transition-state theory on r2SCAN+rVV10 gives the reaction GeH4(g) → GeH3* + H* (dissociative adsorption) at the two atoms of one dimer (bare Ge and bare Ge) on clean Si(001)-2×1 with its outermost two layers replaced by Ge (2.36 nm² slab cell) (remark: this method missed its lab check on barriers) a log10 of the rate of crossing the barrier in s⁻¹ (from the gas at 1 Torr, per free site, 400 °C) of 0.6, a log10 of the rate of crossing the barrier in s⁻¹ (from the gas at 1 Torr, per free site, 600 °C) of 1.2, a log10 of the rate of crossing the barrier in s⁻¹ (from the gas at 1 Torr, per free site, 800 °C) of 1.7, a log10 of the rate of crossing the barrier in s⁻¹ (from the gas at 1 Torr, per free site, 1000 °C) of 2.0, a log10 of the rate constant of crossing the barrier in s⁻¹ (from the adsorbed state, 400 °C) of 7.3 and a log10 of the rate constant of crossing the barrier in s⁻¹ (from the adsorbed state, 600 °C) of 8.5.

transition-state theory on ωB97M-V//r2SCAN+rVV10 gives the reaction O-Hf(MeCp)2(OMe)* + H2O → O-Hf(MeCp)2(OH)* + MeOH (co-reactant's ligand exchange; following O-H* + Hf(MeCp)2Me(OMe) → O-Hf(MeCp)2(OMe)* + CH4; the grafted Hf is bonded to one O of the surface) on α-cristobalite SiO2(101) with 4.9 single silanols per nm² (1.63 nm² cell) (remark: r2SCAN+rVV10 missed its lab check on barriers; a higher saddle may lie on the way) a log10 of the rate of crossing the barrier in s⁻¹ (from the gas at 1 Torr, per free site, 100 °C) of -9.1, a log10 of the rate of crossing the barrier in s⁻¹ (from the gas at 1 Torr, per free site, 200 °C) of -7.0, a log10 of the rate of crossing the barrier in s⁻¹ (from the gas at 1 Torr, per free site, 300 °C) of -5.6, a log10 of the rate of crossing the barrier in s⁻¹ (from the gas at 1 Torr, per free site, 400 °C) of -4.6, a log10 of the rate constant of crossing the barrier in s⁻¹ (from the adsorbed state, 100 °C) of -6.5 and a log10 of the rate constant of crossing the barrier in s⁻¹ (from the adsorbed state, 200 °C) of -2.7.

transition-state theory on RPBE//r2SCAN+rVV10 gives the etch step (*N)2(*NH)SiCl + HCl(g) → (*N)2SiCl2···*NH2 (HCl adding across the Si-N back bond (to *NH)) on β-Si3N4(0001) at surface densities of 6.0 Cl nm⁻² and 6.0 NH nm⁻² (periodic slab with a lateral area of 1.50 nm²) (remark: r2SCAN+rVV10 missed its lab check on barriers) a log10 of the rate of crossing the barrier in s⁻¹ (from the gas at 1 Torr, per free site, 25 °C) of -42.1, a log10 of the rate of crossing the barrier in s⁻¹ (from the gas at 1 Torr, per free site, 250 °C) of -23.2 and a log10 of the rate of crossing the barrier in s⁻¹ (from the gas at 1 Torr, per free site, 600 °C) of -13.1.

transition-state theory on HSE06-D3(BJ)//r2SCAN+rVV10 gives the ligand transfer O* + CCl4 → O-CCl3* + Cl*, which hands Cl to a top Al atom (originally bonded to 3 O) on bare amorphous Al2O3 (1.11 nm² cell) (remark: not checked against measurements; one patch of a glass that a learned potential made) a log10 of the rate of crossing the barrier in s⁻¹ (from the gas at 1 Torr, per free site, 150 °C) of 0.7, a log10 of the rate of crossing the barrier in s⁻¹ (from the gas at 1 Torr, per free site, 250 °C) of 0.9, a log10 of the rate of crossing the barrier in s⁻¹ (from the gas at 1 Torr, per free site, 350 °C) of 1.1, a log10 of the rate constant of crossing the barrier in s⁻¹ (from the adsorbed state, 150 °C) of 3.9, a log10 of the rate constant of crossing the barrier in s⁻¹ (from the adsorbed state, 250 °C) of 5.6 and a log10 of the rate constant of crossing the barrier in s⁻¹ (from the adsorbed state, 350 °C) of 6.8.

transition-state theory on RPBE//r2SCAN+rVV10 predicts that the etch step (*Si)GeF3 + HF(g) → *SiH + GeF4(g) (HF breaking the last Ge-Si back bond) on hydrogen-terminated silicon (111) with one Si-H bond per top-layer atom (periodic slab with a lateral area of 1.15 nm²) (remark: r2SCAN+rVV10 missed its lab check on barriers; a lower path may exist) has a log10 of the rate of crossing the barrier in s⁻¹ (from the gas at 1 Torr, per free site, 25 °C) of -30.9, a log10 of the rate of crossing the barrier in s⁻¹ (from the gas at 1 Torr, per free site, 250 °C) of -16.5 and a log10 of the rate of crossing the barrier in s⁻¹ (from the gas at 1 Torr, per free site, 600 °C) of -8.7.

transition-state theory on HSE06-D3(BJ)//r2SCAN+rVV10 with a CCSD(T) cluster correction predicts that the reaction AsH3(g) → AsH2* + H* (dissociative adsorption) at two bonded surface atoms (bare Ge and bare Ge) on otherwise hydrogen-terminated Ge(110) surface (1.36 nm² slab cell) (remark: r2SCAN+rVV10 missed its lab check on barriers) has a log10 of the rate of crossing the barrier in s⁻¹ (from the gas at 1 Torr, per free site, 300 °C) of 1.2, a log10 of the rate of crossing the barrier in s⁻¹ (from the gas at 1 Torr, per free site, 400 °C) of 1.4, a log10 of the rate of crossing the barrier in s⁻¹ (from the gas at 1 Torr, per free site, 500 °C) of 1.5, a log10 of the rate constant of crossing the barrier in s⁻¹ (from the adsorbed state, 300 °C) of 5.8, a log10 of the rate constant of crossing the barrier in s⁻¹ (from the adsorbed state, 400 °C) of 6.9 and a log10 of the rate constant of crossing the barrier in s⁻¹ (from the adsorbed state, 500 °C) of 7.6.

transition-state theory on HSE06-D3(BJ)//r2SCAN+rVV10 predicts that the reaction SiCl4(g) → SiCl3* + Cl* (dissociative adsorption) at two neighbouring top atoms (bare C and bare C) on otherwise H-covered 4H-SiC(000-1) (0.98 nm² cell) (remark: r2SCAN+rVV10 missed its lab check on barriers; a spin crossing wasn't calculated) has a log10 of the rate of crossing the barrier in s⁻¹ (from the gas at 1 Torr, per free site, 1100 °C) of 0.0, a log10 of the rate of crossing the barrier in s⁻¹ (from the gas at 1 Torr, per free site, 1350 °C) of 0.5, a log10 of the rate of crossing the barrier in s⁻¹ (from the gas at 1 Torr, per free site, 1600 °C) of 0.8, a log10 of the rate constant of crossing the barrier in s⁻¹ (from the adsorbed state, 1100 °C) of 8.4, a log10 of the rate constant of crossing the barrier in s⁻¹ (from the adsorbed state, 1350 °C) of 9.0 and a log10 of the rate constant of crossing the barrier in s⁻¹ (from the adsorbed state, 1600 °C) of 9.5.

transition-state theory on RPBE//r2SCAN+rVV10 gives the ligand transfer F* + SiCl4 → Cl* + SiFCl3, which hands Cl to a top Hf atom (originally bonded to 6 F) on (100) surface of HfF4 (lateral cell area of 1.52 nm²) (remark: r2SCAN+rVV10 missed its lab check on barriers) a log10 of the rate of crossing the barrier in s⁻¹ (from the gas at 1 Torr, per free site, 150 °C) of -17.6, a log10 of the rate of crossing the barrier in s⁻¹ (from the gas at 1 Torr, per free site, 250 °C) of -14.2 and a log10 of the rate of crossing the barrier in s⁻¹ (from the gas at 1 Torr, per free site, 350 °C) of -11.8.

transition-state theory on r2SCAN+rVV10 gives the etch step NF3(g) → 2 F (each on 3 Co) + NF (on 3 Co) (NF3 breaking its N-F bond) on bare cobalt (0001) facet (lateral cell area of 0.84 nm²) (remark: not checked against measurements) a log10 of the rate of crossing the barrier in s⁻¹ (from the gas at 1 Torr, per free site, 600 °C) of 4.2.

transition-state theory on r2SCAN+rVV10 predicts that the ligand transfer Cl* + Hacac → acac* + HCl, which hands acac to a top Hf atom (originally bonded to 4 O and 3 Cl) on chlorinated monoclinic HfO2(-111) surface at a Cl coverage of 9.2 nm⁻² (lateral cell area of 1.31 nm²) (remark: this method missed its lab check on barriers; a higher saddle may lie on the way; a lower path may exist; includes the strain of a crowded layer) has a log10 of the rate of crossing the barrier in s⁻¹ (from the gas at 1 Torr, per free site, 150 °C) of -9.2, a log10 of the rate of crossing the barrier in s⁻¹ (from the gas at 1 Torr, per free site, 250 °C) of -7.4, a log10 of the rate of crossing the barrier in s⁻¹ (from the gas at 1 Torr, per free site, 350 °C) of -6.2, a log10 of the rate constant of crossing the barrier in s⁻¹ (from the adsorbed state, 150 °C) of -2.8, a log10 of the rate constant of crossing the barrier in s⁻¹ (from the adsorbed state, 250 °C) of 0.1 and a log10 of the rate constant of crossing the barrier in s⁻¹ (from the adsorbed state, 350 °C) of 2.0.

transition-state theory on HSE06-D3(BJ)//r2SCAN+rVV10 predicts that the ligand transfer F* + SiCl4 → Cl* + SiFCl3, which hands Cl to the added Zr atom (originally bonded to 6 F) on β-ZrF4(100) with one added ZrF4 unit (lateral cell area of 1.54 nm²) (remark: r2SCAN+rVV10 missed its lab check on barriers) has a log10 of the rate of crossing the barrier in s⁻¹ (from the gas at 1 Torr, per free site, 150 °C) of -3.2, a log10 of the rate of crossing the barrier in s⁻¹ (from the gas at 1 Torr, per free site, 250 °C) of -2.6, a log10 of the rate of crossing the barrier in s⁻¹ (from the gas at 1 Torr, per free site, 350 °C) of -2.1, a log10 of the rate constant of crossing the barrier in s⁻¹ (from the adsorbed state, 150 °C) of 2.5, a log10 of the rate constant of crossing the barrier in s⁻¹ (from the adsorbed state, 250 °C) of 4.1 and a log10 of the rate constant of crossing the barrier in s⁻¹ (from the adsorbed state, 350 °C) of 5.2.

transition-state theory on r2SCAN+rVV10 predicts that the etch step CH3F(g) → CH3 (on 1 O) + F (on 1 Zr) (CH3F breaking its C-F bond) on bare monoclinic ZrO2(-111) (1.33 nm² cell) (remark: not checked against measurements) has a log10 of the rate of crossing the barrier in s⁻¹ (from the gas at 1 Torr, per free site, 250 °C) of -5.9, a log10 of the rate of crossing the barrier in s⁻¹ (from the gas at 1 Torr, per free site, 600 °C) of -2.7, a log10 of the rate constant of crossing the barrier in s⁻¹ (from the adsorbed state, 25 °C) of -12.4, a log10 of the rate constant of crossing the barrier in s⁻¹ (from the adsorbed state, 250 °C) of -1.9 and a log10 of the rate constant of crossing the barrier in s⁻¹ (from the adsorbed state, 600 °C) of 3.7.